Computed values

ZrSi2 in Cmcm, free-standing 3.22 nm thick (010) film, 21 atomic layers, both faces Si-terminated and cut 2.14 Å above the next Zr layer; r2SCAN (remark: this method missed its lab check on elements' work functions); work function Φ: 5.38 eV
the reaction Cu(P(CH3)3)(Cp)* → Cu(cyclo[CCHCHCHCH])(P(CH3)3)* + H* on Al-terminated θ-CuAl2(001) precovered with 2.7 CH3CH(CH2)CH3 per nm², 1.83 nm² cell; harmonic transition-state theory on RPBE//rev-vdW-DF2 (remark: the barrier may be far too high, as the path may not begin at the reactant's lowest pose; the surface itself rearranges; the search may have missed a lower arrangement of the layer; may be too fast, as any rise to the separated fragments isn't counted); common logarithm of the reaction probability per surface collision from the gas phase at 300 °C, layer blocking not included: -17.0
thermal ALD of IrSi on Si-terminated IrSi(011) (axes b < a < c) from Ir(EtCp)(cod), then Si2H6, doses: 10 Pa for 2 s then 100 Pa for 10 s, with 5 s purges, cod: 1,5-cyclooctadiene; a mean-field microkinetic model on rev-vdW-DF2 (worse than guessing on published processes) (remark: this model missed its lab check; growth from the precursor alone may be false; the model has no sink for the precursor's carbon, so any that stays limits growth; no growth of IrSi, with solid C favoured; that may be false, as this functional puts deposition too far uphill); net growth per cycle of iridium at a deposition temperature of 200 °C: 0.00 atoms/nm²; net growth per cycle of silicon at a deposition temperature of 200 °C: 0.00 atoms/nm²
reaction Si2H6* + Cl* → SiH3SiH2* + HCl* on Si-terminated CoSi2(111) precovered with 9.0 Cl per nm², supercell area of 1.12 nm²; harmonic transition-state theory on r2SCAN+rVV10//rev-vdW-DF2 (remark: the same calculation in rev-vdW-DF2 missed its lab check on clean surfaces' barriers; the surface itself rearranges; the layer rearranges into a higher form than its reference, and a lower one may exist; the barrier may be too high, as the path starts above the reactants' lowest state; may include a further rebuilding of the surface); log₁₀(k1/s⁻¹), forward step, per site with θ = 1 for each adsorbed reactant, T = 200 °C: -11.5; log₁₀(k1/s⁻¹), forward step, per site with θ = 1 for each adsorbed reactant, T = 300 °C: -7.5; log₁₀(k1/s⁻¹), forward step, per site with θ = 1 for each adsorbed reactant, T = 400 °C: -4.7